{"formula": "KTaP2O6(P2O7)", "sg": "P212121", "case": "interstitial K", "xc": "r2SCAN with HSE06 band edges", "remark": "further charges may be stable", "(+/0) level relative to the valence band maximum [eV]": 4.06, "(+/0) level's depth below the conduction band minimum [eV]": 1.37}